r2SCAN run on Ba2AgWO6 (C2/m) finished: calculated smallest valence-to-conduction band separation at the same k-point = 0.64 eV
HSE06 run on Rb2PdBr4 (C2/m) finished: calculated smallest valence-to-conduction band separation at the same k-point = 2.89 eV
HSE06 run on KLiSe (P4/nmm) finished: calculated smallest valence-to-conduction band separation at the same k-point = 3.64 eV
r²SCAN+U run on CoF3 (P-1) finished: calculated smallest valence-to-conduction band separation at the same k-point = 2.45 eV
HSE06 run on Ba2InO3F (P4/nmm) finished: calculated smallest valence-to-conduction band separation at the same k-point = 4.44 eV
r²SCAN+rVV10 run on Na2Pt(OH)6 (P-3) finished: calculated smallest valence-to-conduction band separation at the same k-point = 3.06 eV
HSE06 run on ZrSeS (P3m1) finished: calculated smallest valence-to-conduction band separation at the same k-point = 2.05 eV
HSE06 run on LuTaO4 (P2/c) finished: calculated smallest valence-to-conduction band separation at the same k-point = 6.17 eV, density = 9.41 g/cm^3, formation energy ΔE_cp relative to the most competing phases = -60 meV/atom; vs expt.: LuTaO4 (phase not stated): density 9.75 g/cm³